Simulation summary

A neutral vacant tellurium site (Va_Te) in Nd₅Bi₄Te (space group No. 87) (Te-rich limit) was studied in r²SCAN+rVV10, where its defect formation enthalpy ΔHf equals 4.61 eV.
Within r2SCAN meta-GGA, a neutral O vacancy in Ba2Nb2O7 (space group C2/m) (O-rich) is found to have a defect formation enthalpy ΔHf of 5.82 eV.
Within r2SCAN meta-GGA, a neutral vacant strontium site (Va_Sr) in SrPdGa₃ (space group No. 63) (Sr-rich limit) is found to have a defect formation enthalpy ΔHf of 3.55 eV.
Within r²SCAN+U, a neutral Mn vacancy in Mn2GaSbO6 (space group R3) (Mn-rich) is found to have a defect formation enthalpy ΔHf of 4.87 eV.
Within r²SCAN+rVV10, a neutral Te vacancy in Ba2SnTe3 (space group C2/c) (Te-rich) is found to have a defect formation enthalpy ΔHf of 3.42 eV.
A neutral vacant nitrogen site (Va_N) in Sr₂NbN₃ (space group No. 15) (N-rich limit) was studied in r2SCAN meta-GGA, where its defect formation enthalpy ΔHf equals 3.51 eV.
Within r2SCAN meta-GGA, a neutral vacant oxygen site (Va_O) in Gd₃YO₆ (space group No. 148) (O-rich limit) is found to have a defect formation enthalpy ΔHf of 6.81 eV.
A neutral vacant yttrium site (Va_Y) in Y₂PbO (space group No. 122) (Y-rich limit) was studied in r2SCAN meta-GGA, where its defect formation enthalpy ΔHf equals 1.90 eV.
Within r2SCAN meta-GGA, a neutral vacant oxygen site (Va_O) in Cu₅Zn₄Te₃O₁₈ (space group No. 15) (O-rich limit) is found to have a defect formation enthalpy ΔHf of 1.99 eV.
A neutral vacant zinc site (Va_Zn) in Zn₂VN₃ (space group No. 36) (Zn-rich limit) was studied in r2SCAN meta-GGA, where its defect formation enthalpy ΔHf equals 4.77 eV.
Within r²SCAN+rVV10, a neutral vacant gallium site (Va_Ga) in Ga₄SnSb₂Te (space group No. 121) (Ga-rich limit) is found to have a defect formation enthalpy ΔHf of 1.73 eV.
Within r2SCAN meta-GGA, a neutral vacant gallium site (Va_Ga) in DyPtGa₂ (space group No. 63) (Ga-rich limit) is found to have a defect formation enthalpy ΔHf of 2.09 eV.
A neutral vacant antimony site (Va_Sb) in LaSbS₃ (space group No. 14) (Sb-rich limit) was studied in r²SCAN+rVV10, where its defect formation enthalpy ΔHf equals 1.88 eV.
Within r2SCAN meta-GGA, a neutral C vacancy in HfZrC2 (space group P4/mmm) (C-rich) is found to have a defect formation enthalpy ΔHf of 1.24 eV.
Within r2SCAN meta-GGA, a neutral vacant thorium site (Va_Th) in ThRh₅As₂ (space group No. 71) (Th-rich limit) is found to have a defect formation enthalpy ΔHf of 5.47 eV.
A neutral vacant cadmium site (Va_Cd) in MgHgCd₂Se₄ (space group No. 121) (Cd-rich limit) was studied in r²SCAN+rVV10, where its defect formation enthalpy ΔHf equals 3.68 eV.